Calculated properties

crystal; symmetry; system; functional; remark; result
o-hafnia; Pca2₁, No. 29; Al_Hf center, spin-polarized, total moment 2 μB at charge state +1 and 1 μB at charge state 0; HISS; "the same atoms are lower as another defect; such values missed their lab check"; PL band width W(0 K) for electron capture by the +1 state 0.57 eV
α-cristobalite SiO2(101) with 4.9 single silanols per nm²; -; "reaction O-Sn(NMe2)2(OH)* + H2O → O-Sn(NMe2)(OH)2* + HNMe2 (co-reactant's ligand exchange; following O-H* + Sn(NMe2)4 → O-Sn(NMe2)3* + HNMe2 and then O-Sn(NMe2)3* + H2O → O-Sn(NMe2)2(OH)* + HNMe2; the grafted Sn is bonded to one O of the surface), 1.63 nm² cell"; transition-state theory on rev-vdW-DF2//r²SCAN+rVV10; "r2SCAN+rVV10 missed its lab check on barriers; the products lie above the transition state"; "log10(r/s⁻¹) per free site from the gas at 1 Torr and 200 °C 4.6; log10(r/s⁻¹) per free site from the gas at 1 Torr and 300 °C 3.8; log10(r/s⁻¹) per free site from the gas at 1 Torr and 400 °C 3.3; log10(kf/s⁻¹) at 100 °C starting from the adsorbed pre-reaction complex 8.0; log10(kf/s⁻¹) at 200 °C starting from the adsorbed pre-reaction complex 8.8; log10(kf/s⁻¹) at 300 °C starting from the adsorbed pre-reaction complex 9.3"
second transition state in the aqueous cleavage of the Si-O bond of Si(OSiH3)(OH)F-OSiH3 (a cluster model of SiO2) by HO2⁻ (keeping its O-O bond); -; "3 further explicit waters, etchant at 1 mol/L, associative path; at this point: Si-O breaks"; B3LYP-D4/C-PCM; -; "r(Si–O_leaving) 2.479 angstrom; imaginary-mode frequency νi (magnitude) 105 cm-1"
isolated Cu adatom at the A step of stepped Mg(0001) (square microfacet); -; -; RPBE; "the same calculation in r2SCAN+rVV10 missed its lab check on barriers; the adatom is metastable, as it's lower once it enters or rearranges the surface"; "terrace hopping barrier, upper terrace 0.022 eV; diffusion barrier for hopping along the lower step edge 0.451 eV; hopping barrier for interlayer transport down the step, measured from the upper-edge site 0.209 eV; ES barrier for descent by hopping, E_saddle(step) − E_saddle(terrace) 0.098 eV; step-down diffusion barrier via atomic exchange, relative to the upper-edge site 0.014 eV; Schwoebel barrier for exchange at the step edge (descent saddle less terrace saddle) -0.097 eV"
4H-silicon carbide; -; Ruᵢ center, 4H polytype, charge -1, spin 1/2, about C1 symmetry, nucleus: Si with 4 C at 1.86 to 2.00 Å and 1 Ru at 2.29 Å, 2.29 Å from the atom with the most spin; r²SCAN on HSE06 geometries; the isotropic part lacks core polarization; "²⁹Si isotropic hf coupling (Axx + Ayy + Azz)/3 13.0 MHz; b(²⁹Si) (A∥ = a + 2b) -0.60 MHz"
gaseous CaO; -; name: calcium monoxide; binary-encounter-Bethe (BEB) theory on G0W0 levels//ωB97X-D3(BJ); not checked against measurements; "total cross section for ionization by electron impact at 8 eV 1.12 Å²; total cross section for ionization by electron impact at 10 eV 2.58 Å²; total cross section for ionization by electron impact at 12 eV 3.80 Å²; total cross section for ionization by electron impact at 15 eV 5.19 Å²; total cross section for ionization by electron impact at 20 eV 6.72 Å²; total cross section for ionization by electron impact at 30 eV 8.32 Å²"
ethanethiol on the bare TiC(100) surface; -; coverage 0.82 per nm², reacted: split into C2H5S (on C and Ti) and H (on C), 1 S-H bond opened; vdW-DF2; "the same calculation in r2SCAN+rVV10 missed its lab check; other products may be lower"; E_ads for reactive adsorption from the gas phase (negative if exothermic) -0.89 eV
gaseous Sb(iPr)Cl2; -; name: dichloro(isopropyl)antimony; binary-encounter-Bethe (BEB) theory on G0W0 levels//ωB97X-D3(BJ); not checked against measurements; "total cross section for ionization by electron impact at 10 eV 0.108 Å²; total cross section for ionization by electron impact at 12 eV 0.695 Å²; total cross section for ionization by electron impact at 15 eV 3.28 Å²; total cross section for ionization by electron impact at 20 eV 8.21 Å²; total cross section for ionization by electron impact at 30 eV 14.8 Å²; total cross section for ionization by electron impact at 50 eV 19.7 Å²"
iridium dioxide; P4₂/mnm, No. 136; C hopping between interstitial positions, in its equilibrium configuration C kicks out a host O atom and occupies its site; PBEsol on rescaled r²SCAN geometries; not checked against measurements; "migration barrier for 3D diffusion without ZPE correction 2.35 eV; activation energy for three-dimensional migration including r2SCAN zero-point energy 2.33 eV"
aqueous cleavage of the Sn-O bond of Sn(OH)3-OZn(OH)(H2O)2 (a cluster model of an oxide of In, Ga, Zn or Sn, such as IGZO or ITO) by HF with H3O⁺; -; 1 M pre-complexed etchant, +3 explicit H2O, new metal-ligand bond forms first; r²SCAN-D4/SMD//B3LYP-D4; "this method missed its lab check; includes the metal's uptake of water; the metal may hold too few waters; forms with a further bridge, which can be much lower, were left out"; free energy of the product complex with respect to the isolated reactants at 25 °C -173.8 kJ/mol
zinc-blende SiGe; F-43m; Tc on Si's site, an ordered alloy, charge 0, spin 1/2, about D2d symmetry, nucleus: Si with 4 Ge at 2.40 to 2.41 Å, 3.93 Å from the atom with the most spin, mean of 4 alike; HSE06 hybrid DFT; the isotropic part lacks core polarization; "smallest-magnitude principal value of the ²⁹Si hyperfine tensor -22.3 MHz; ²⁹Si A-tensor principal component of second-largest magnitude -22.4 MHz; largest-magnitude principal component of A(²⁹Si) -29.2 MHz"
silicon carbodiimide nitride; Aea2, No. 41; In_C center; DD-RSH-CAM; "a charge may not be stable; this method missed its lab check"; "(+/2+) defect level above the top of the valence band 2.12 eV; (+/2+) defect level below the bottom of the conduction band 5.34 eV; (0/+) defect level above the top of the valence band 2.36 eV; (0/+) defect level below the bottom of the conduction band 5.10 eV"
aqueous-phase H₃PO₄ attack that cleaves the Zr–O bond of the Zr-silicate model cluster Zr(OSiH₃)₂(OH)-OSiH₃; -; microsolvated by 3 extra waters, 1 mol/L etchant, metal binds the entering ligand first; LC-ωPBE-D3(BJ)/SMD//B3LYP-D4; "this method missed its lab check; the metal has fewer neighbors than in many solids, so may react far more easily than its film; the metal may hold too few waters; ωB97M-V's barriers on metals are below measured ones; forms with a further bridge, which can be much lower, were left out"; "ΔG‡ at 25 °C (maximum rise in G from the reactants or any prior minimum) 53.7 kJ/mol; log10 of the pseudo-first-order Eyring rate constant per bond in s⁻¹ at 25 °C and 1 mol/L etchant 3.4"
unmodified aluminum (111); -; ordered monolayer of the alkyne C20H38 (R-C≡CH → RCC* + ½ H2, R = octadecyl), 4.15 molecules per square nanometre, with 2 in the computational cell; BEEF-vdW on rev-vdW-DF2 geometries; not checked against measurements; WF of the uncoated surface 4.27 eV
H_i near the interfaces of HfO₂ with a SiO₂ interlayer on Si(001); -; 2.8 Å into the amorphous SiO2 from interface 3, the second interface of SiO2 with HfO2, bonded to 1 O at charge +1, bonded to 1 Si at charge -1, Fermi level at the VBM of Si, against H2 molecules; HSE06 hybrid DFT; "one site in one model; includes a wider rearrangement of the stack; its rebonding leaves an atom further out short of a bond; not checked against measurements"; E_f (q = -1) 1.24 eV
the reaction Ir(CH2CHCH2)3* → Ir(CH2CHCH2)2(CH2CHCH)* + H* on Ir(111) precovered with 5.6 CO per nm²; -; 1.61 nm² cell; rev-vdW-DF2; the barrier may be too high, as the path starts above the reactants' lowest state; "C–H distance in the transition state, breaking bond 1.48 angstrom; TS imaginary mode frequency with a frozen slab (absolute value) 600 cm-1; q_Bader(ads) at the TS 0.22 e; ΔE_ZPE‡ for the forward reaction -0.19 eV"